| Formula | Symmetry | Case | Theory | Electron affinity [eV] | expt. |
|---|---|---|---|---|---|
| MgSiP2 | Pna21 | (010) surface, ending in P over MgSi, from the bulk band edges | r2SCAN meta-GGA | 3.55 | - |
| Ag2 Cd1 S3 Si1 Te1 | #8 | (111)-oriented surface, Ag termination above S, from the bulk band edges | HSE06 hybrid DFT | 4.26 | - |
| Sr2MnZrO6 | Fm-3m | (311) surface, ending in SrO2 (out of SrO3) over Zr, from the bulk band edges | HSE06 hybrid DFT | 3.07 | - |
| chalcopyrite CuInTe2 | - | (101)-oriented surface, Cu termination above Te, from the bulk band edges | HSE06 hybrid DFT | 4.15 | - |
| ordered ZnSe0.5S0.5 | #115 | (001)-oriented surface, half a layer of Zn termination above S, from the bulk band edges | HSE06 hybrid DFT | 3.31 | - |
| MgHg2Se3 | Imm2 | (132) surface, ending in MgHg2Se3 over MgHg2Se3, from the bulk band edges | r²SCAN+rVV10 | 5.29 | - |
| Ag1 O24 P6 Ti4 | #2 | (100)-oriented surface, O (out of AgO2) termination above O, from the bulk band edges | HSE06 hybrid DFT | 8.12 | - |
| ordered MgSn0.5Si0.5P2 | #82 | (110)-oriented surface, P termination above MgSn, from the bulk band edges | r2SCAN meta-GGA | 3.67 | - |
| SiO2 | C2/m | (010) surface, ending in O over 2 Si, from the bulk band edges | r2SCAN meta-GGA | 2.06 | SiO2 (amorphous): electron affinity = 0.9 eV (298 K) |
| Mn3 O8 P2 | #14 | (011)-oriented surface, half a layer of O termination above Mn, half a layer of O and P, from the bulk band edges | HSE06 hybrid DFT | 2.47 | - |
| Ca7 Cu1 O12 Pt2 | #5 | (001)-oriented surface, Ca termination above O, from the bulk band edges | r2SCAN meta-GGA | 2.95 | - |
| Ca2 N3 V1 | #15 | (10-1)-oriented surface, CaV termination above CaN2, from the bulk band edges | r2SCAN meta-GGA | 1.31 | - |